DFT results

Compound  Space group  Functional  Volume [Å3/atom]
F5 K3 Sr1  Cmc21  DFT-r2SCAN  17.1